| compound | space group | theory | calculated smallest valence-to-conduction band gap at the same k-point [eV] |
|---|---|---|---|
| Hf2ZrSiO8 | Cm | HSE06@PBE | 5.619 |